First-principles data

MACE-MPA-0 (machine-learned potential) predicts that rhombohedral Al2Hf5C3 (R-3m, No. 166) has a lowest ω_opt(Γ) (< 0 if imaginary) of 45.90 cm-1.
PET-OMAD-S (machine-learned potential) predicts that orthorhombic TaGeW2Si2 (Amm2, No. 38) has a lowest ω_opt(Γ) (< 0 if imaginary) of -36.68 cm-1.
optB88-vdW predicts that rhombohedral CrMg3O6 (R3, No. 146) has a lowest ω_opt(Γ) (< 0 if imaginary) of 178.0 cm-1.
PBEsol predicts that Na2HgSnCl6 (R3) has a lowest ω_opt(Γ) (< 0 if imaginary) of 52.11 cm-1.